* CoNi3Si8 (space group P4/mmm), neutral Ni monovacancy (site 1 of 2), 48-atom cell, from the pure elements: r²SCAN formation energy 2.73 eV
* dhcp cobalt, (0001) face, 13.9 Å film: DFT-LDA net magnetic moment μ 1.58 μ_B/atom